Simulation summary

breaking of the silicon-oxygen (Si-O) bond of Si(C6H5)(OH)2-OSiH3, a cluster model of a low-k film or a silane monolayer, by HF plus H3O⁺ in water, associative reaction path, 1 M etchant as a preformed complex, 3 added explicit waters by ωB97M-V/C-PCM//B3LYP-D4 (remark: this method missed its lab check) -> largest free energy barrier at 25 °C measured from the reactants or any preceding minimum 63.8 kJ mol⁻¹, log10 of the Eyring rate constant per bond (s⁻¹) at 25 °C and 1 M preassociated etchant 1.6
Si–H bond scission by HF2⁻(aq) in the SiGe model cluster SiH(GeH3)(OH)–H, 3 extra explicit H2O, [etchant] = 1 M, associative pathway by ωB97M-V/C-PCM//B3LYP-D4 (remark: this method missed its lab check) -> largest free energy barrier at 25 °C measured from the reactants or any preceding minimum 55.3 kJ mol⁻¹, lg(k/s⁻¹) per bond from Eyring theory at 25 °C and c(etchant) = 1 mol/L 3.1
aqueous cleavage of the Si-O bond of Si((CH2)3NH2)(OH)2-OSiH3 (a cluster model of a low-k film or a silane's monolayer) by acid hydrolysis with H3O⁺, microsolvated by 3 extra waters, 1 mol/L etchant, associative route, not the most favorable path found by ωB97M-V/SMD//B3LYP-D4 (remark: this method missed its lab check) -> largest free energy barrier at 25 °C measured from the reactants or any preceding minimum 90.9 kJ mol⁻¹
H2PO4⁻-mediated Si–N bond breaking in the Si(NHSiH3)2(NH2)-NH2 cluster model of silicon nitride in water, microsolvated by 3 extra waters, 1 mol/L etchant, associative route, not the most favorable path found by LC-ωPBE-D3(BJ)/SMD//B3LYP-D4 (remark: this method missed its lab check; ωB97M-V's Si-N barriers are far below those from measured etch rates) -> largest free energy barrier at 25 °C measured from the reactants or any preceding minimum 27.3 kJ mol⁻¹
Si-Si bond breaking in SiHF-Si by HF/H3O⁺ in water, edge site, ten-atom Si cage with H termination, (100)-face cluster model, extra explicit H2O: 3, etchant: 1 mol/L, preassociated, mechanism: associative, path: alternative to lowest found by LC-ωPBE-D3(BJ)/SMD//B3LYP-D4 (remark: this method missed its lab check; the vibrations don't confirm a saddle) -> largest free energy barrier at 25 °C measured from the reactants or any preceding minimum 127.6 kJ mol⁻¹
In–N bond cleavage in InCl2(H2O)-NHIn(OH)2(H2O) (a cluster model of InN) by HF together with H3O⁺ in aqueous solution, explicit solvation by 3 extra waters, 1 molar etchant in preassociated form, bond from metal to entering group formed first by r²SCAN-D4/SMD//B3LYP-D4 (remark: this method missed its lab check; the metal has fewer neighbors than in many solids, so may react far more easily than its film; the metal may hold too few waters; ωB97M-V's barriers on metals are below measured ones; forms with a further bridge, which can be much lower, were left out) -> largest free energy barrier at 25 °C measured from the reactants or any preceding minimum 61.1 kJ mol⁻¹, log10 of the Eyring rate constant per bond (s⁻¹) at 25 °C and 1 M preassociated etchant 2.1
cleavage of the Si–O bond in the Al silicate model cluster SiF3-OAl(OH)2(H2O) by aqueous H3PO4, 3 extra explicit H2O, [etchant] = 1 M, associative pathway by LC-ωPBE-D3(BJ)/SMD//B3LYP-D4 (remark: this method missed its lab check; the metal has fewer neighbors than in many solids, so may react far more easily than its film; the metal may hold too few waters; forms with a further bridge, which can be much lower, were left out) -> largest free energy barrier at 25 °C measured from the reactants or any preceding minimum 43.7 kJ mol⁻¹, lg(k/s⁻¹) per bond from Eyring theory at 25 °C and c(etchant) = 1 mol/L 5.1
rupture of the Si–O bond of Si(NH2)3-OSiH3 (a model cluster for silicon oxynitride) by a water molecule with the aid of NH3 in aqueous solution, 3 extra explicit H2O, [etchant] = 1 M, associative pathway by r²SCAN-D4/SMD//B3LYP-D4 (remark: this method missed its lab check; probably overstates the barrier, as another protonated group would leave first) -> free energy of activation ΔG_act (25 °C, max. rise from reactants or any prior minimum, even off-path) 73.5 kJ mol⁻¹, lg(k/s⁻¹) per bond from Eyring theory at 25 °C and c(etchant) = 1 mol/L -0.1
the aqueous cleavage of the Si-O bond of SiH2(GeH3)-OH (a cluster model of SiGe) by HF2⁻, 3 further explicit waters, etchant at 1 mol/L, associative path by DLPNO-CCSD(T)/CBS//B3LYP-D4 plus ωB97M-V/SMD solvation (remark: this method missed its lab check; rough, as its top isn't a saddle) -> largest free energy barrier at 25 °C measured from the reactants or any preceding minimum 56.9 kJ mol⁻¹, lg(k/s⁻¹) per bond from Eyring theory at 25 °C and c(etchant) = 1 mol/L 2.8
aqueous-phase oxidation of InCl2(H2O)-SbH2 (a model cluster for InSb) with Br2 at the In-Sb bond, 3 more waters included explicitly, 1 mol dm⁻³ etchant, oxidation proceeds stepwise by LC-ωPBE-D3(BJ)/SMD//B3LYP-D4 (remark: this method missed its lab check; rough, as its top isn't a saddle; the metal has fewer neighbors than in many solids, so may react far more easily than its film; the metal may hold too few waters; ωB97M-V's barriers on metals are below measured ones) -> largest free energy barrier at 25 °C measured from the reactants or any preceding minimum 21.5 kJ mol⁻¹, lg(k/s⁻¹) per bond from Eyring theory at 25 °C and c(etchant) = 1 mol/L 9.0
aqueous cleavage of the Si-N bond of Si(SiH3)3-NHSiH3 (a cluster model of silicon-rich nitride) by water (helped by H3PO4), 3 more waters included explicitly, 1 mol dm⁻³ etchant, proceeds directly with no adduct by LC-ωPBE-D3(BJ)/SMD//B3LYP-D4 (remark: this method missed its lab check; ωB97M-V's Si-N barriers are far below those from measured etch rates) -> largest free energy barrier at 25 °C measured from the reactants or any preceding minimum 36.5 kJ mol⁻¹, lg(k/s⁻¹) per bond from Eyring theory at 25 °C and c(etchant) = 1 mol/L 6.4
reaction of Si(OH)3-F with aqueous H3O⁺ that breaks the Si-F bond by acid hydrolysis, 2 extra explicit H2O, [etchant] = 1 M, associative pathway by LC-ωPBE-D3(BJ)/SMD//B3LYP-D4 (remark: this method missed its lab check; probably too high, as the hydronium must stay beside the bond) -> largest free energy barrier at 25 °C measured from the reactants or any preceding minimum 87.7 kJ mol⁻¹, lg(k/s⁻¹) per bond from Eyring theory at 25 °C and c(etchant) = 1 mol/L -2.6